beta-Ge3N4 (P63/m), (0001) surface, 6.2 Å film by HSE06@PBE → ionization potential 7.05 eV